First-principles data

We ran HSE06 on Fr5HF4 (I4/m) and found that its theoretical band gap is 3.82 eV. We ran HSE06 on Ta₄VN₅ (No. 187) and found that its theoretical band gap is 0.00 eV. When Mo₃Sn (No. 223) (keeping the Mo₃Al lattice) is calculated with HSE06, the theoretical band gap is 0.00 eV. We ran r²SCAN on Cd₂SnPbGe₂P₂As₂ (No. 1) ((100) plane strained biaxially by +1.6%) and found that its theoretical band gap is 0.00 eV. When Mg₃RhGa₂ (No. 71) (-1% strain applied along the [100] axis) is calculated with HSE06 (remark: doubtful: it relaxed to a cell whose proportions differ from the given one's by over 8%), the theoretical band gap is 0.00 eV. When GaAl₂PAs₂ (No. 119) is calculated with GGA-PBEsol, the theoretical band gap is 1.28 eV. When ZnPb3O4 (Pmm2) is calculated with r²SCAN0+SOC, the theoretical band gap is 3.34 eV. We ran HSE06 on VTe₄ (No. 124) (keeping the TaTe₄ lattice) and found that its theoretical band gap is 0.00 eV. We ran HSE06 on Mg2Cd2ZnTe5 (R3m) (+2.25% shear strain between [0001] and [1-100]) and found that its theoretical band gap is 2.03 eV. Measurements on HfSiO4 (amorphous) at ambient pressure find a band gap of 6.0 eV. When hafnon (HfSiO₄) (at a pressure of 10 GPa) is calculated with PBE0, the theoretical band gap is 8.34 eV. When KGaF₃ (No. 2) is calculated with HSE06, the theoretical band gap is 6.19 eV. When KAgO₂ (No. 63) is calculated with LDA, the theoretical band gap is 0.93 eV.